[r2SCAN] CuZr in Cm, no. 8: density of states within about 0.2 eV of the Fermi energy = 0.923 states/eV per atom
[HSE06] Sn3Ge2Si7 in P3m1, no. 156, +1% isotropic strain within the (11-20) plane: calculated minimum direct band gap = 0.623 eV
[r2SCAN] Co3Cu2Pd2Ni in P-4m2: E_f = 0.08 eV per atom
[PBEsol+DMFT] Sc2TiZnN in P4/mmm, no. 123, -1.5% axial strain in the [001] direction: largest lasting magnetic moment of any d shell in the paramagnetic regime = 0.223 Bohr magnetons, largest unscreened (instantaneous) d-shell local moment = 1.617 Bohr magnetons, quasiparticle mass renormalization = 1.165
[HSE06] LiNa2VSe4 in I-42m, no. 121: mean atomic volume = 25.6 Å^3/atom
[HSE06] BiInO3 in Pna21, +2.25% biaxial strain in the (100) plane, other dimensions held: calculated minimum direct band gap = 4.292 eV, median optical transition energy = 7.223 eV
[PBEsol] CoPdO3 in R3c, no. 161, R3-ordered, unlike-pair fraction 100%: density of states within about 0.4 eV of the Fermi energy = 0.615 states/eV per atom, energy relative to the R-3 ordering = 35.68 meV/atom
[rVV10] CoPd4Zn in P4/mmm, no. 123: calculated bandgap = 0.00 eV
[r2SCAN] CaZn2Ga in R-3m, no. 166, lattice fixed to that of CaCu2Ga: mean nearest-neighbour (NN) spacing = 2.641 Å, ⟨d⟩ from the Zn site to its 10 NNs = 2.802 Å
[HSE03] AsOF in P41212, no. 92: calculated minimum direct band gap = 3.452 eV
[PBEsol+U] Mg2MoInO6 in R3, no. 146, +2% biaxial (0001) strain at constant perpendicular cell length: magnetic moment per atom = 0.10 μB/atom
[PET-OMat-S (machine-learned potential)] Ru2Co3Si10 in R-3m, no. 166: elastic stiffness coefficient c44 = 66.99 GPa, isotropic Poisson ratio (VRH) = 0.355, aggregate compressional wave velocity VP = 6.472 km s⁻¹, vt (polycrystal) = 3.066 km s⁻¹, Debye characteristic temperature from elastic data = 428.1 K